When the complex formed by substitutional P on the Si site and interstitial O in 4H-CSi (4H polytype, charge -1, on the Si site with 4 C at 1.88 to 1.89 Å, atom: P with 1 O at 1.77 Å and 4 C at 1.88 to 1.92 Å, part of the defect) is calculated with PBEsol ΔSCF on r²SCAN geometries (remark: such values missed their lab check, which had only other elements), the core-level P 2p binding-energy shift (relative to P on Si's site at charge +1) is -0.91 eV.
We ran r²SCAN ΔSCF on substitutional Ge on the P site in InP (charge -1, atom: P with 4 In at 2.54 to 2.58 Å, 4.2 Å from the defect) (remark: such values missed their lab check, which had only other elements; one k-point can split like atoms by about 0.3 eV) and found that its core-level P 2p binding-energy shift (relative to the perfect crystal) is -0.29 eV, its initial-state part of the P 2p shift (relative to the perfect crystal) is -0.28 eV and its final-state (screening) part of the P 2p shift (relative to the perfect crystal) is -0.01 eV.
We ran HSE06 ΔSCF on r²SCAN geometries on the complex formed by substitutional C on the N site and substitutional P on the Si site in sinoite (N2OSi2) (charge 0, atom: P with 1 O at 1.60 Å, 1 C at 1.65 Å and 2 N at 1.67 to 1.68 Å, part of the defect) (remark: such values missed their lab check, which had only other elements) and found that its core-level P 2p binding-energy shift (relative to P on Si's site at charge +1) is -1.90 eV.
When the complex formed by substitutional B on the Ga site and substitutional P on the N site in GaN (charge 0, atom: P with 1 B at 1.96 Å and 3 Ga at 2.23 Å, part of the defect) is calculated with HSE06 ΔSCF on r²SCAN geometries (remark: such values missed their lab check, which had only other elements), the core-level P 2p binding-energy shift (relative to P on Ga's site at charge +2) is -6.19 eV.
We ran PBEsol ΔSCF on r²SCAN geometries on the complex formed by substitutional C on the N site and substitutional P on the Si site in beta-N4Si3 (charge 0, on the N site with 3 Si at 1.73 to 1.74 Å, atom: P with 1 C at 1.66 Å and 3 N at 1.69 Å, part of the defect) (remark: such values missed their lab check, which had only other elements) and found that its core-level P 2p binding-energy shift (relative to P on Si's site at charge +1) is -1.53 eV.
We ran r²SCAN ΔSCF on B on Ge's site next to P on Ge's site in diamond-cubic Ge [Fd-3m] (at the measured lattice, charge 0, atom: P with 1 B at 2.06 Å and 3 Ge at 2.45 Å, part of the defect) (remark: such values missed their lab check, which had only other elements; one k-point can split like atoms by about 0.3 eV) and found that its core-level P 2p binding-energy shift (relative to P on Ge's site at charge +1) is -0.15 eV, its initial-state part of the P 2p shift (relative to P on Ge's site at charge +1) is -0.18 eV and its final-state (screening) part of the P 2p shift (relative to P on Ge's site at charge +1) is 0.03 eV.
When the complex formed by substitutional P on the Ge site and interstitial F in zinc-blende Si0.5Ge0.5 [F-43m] (an ordered alloy, charge 0, atom: P with 4 Si at 2.33 to 2.68 Å, part of the defect) is calculated with r²SCAN ΔSCF (remark: such values missed their lab check, which had only other elements; one k-point can split like atoms by about 0.3 eV), the core-level P 2p binding-energy shift (relative to P on Ge's site at charge +1) is -0.82 eV, the initial-state part of the P 2p shift (relative to P on Ge's site at charge +1) is -0.81 eV and the final-state (screening) part of the P 2p shift (relative to P on Ge's site at charge +1) is -0.01 eV.
We ran r²SCAN ΔSCF on substitutional Si on the Ga site in GaP (charge +1, atom: P with 1 Si at 2.28 Å and 3 Ga at 2.40 Å, 2.3 Å from the defect) (remark: such values missed their lab check, which had only other elements) and found that its core-level P 2p binding-energy shift (relative to the perfect crystal) is 0.70 eV, its initial-state part of the P 2p shift (relative to the perfect crystal) is 0.69 eV and its final-state (screening) part of the P 2p shift (relative to the perfect crystal) is 0.01 eV.
We ran PBEsol ΔSCF on r²SCAN geometries on Mg on Si's site next to P on Si's site in α-quartz SiO2 [P3221] (charge -1, atom: P with 4 O at 1.47 to 1.56 Å, part of the defect) (remark: such values missed their lab check, which had only other elements) and found that its core-level P 2p binding-energy shift (relative to P on Si's site at charge +1) is -2.47 eV.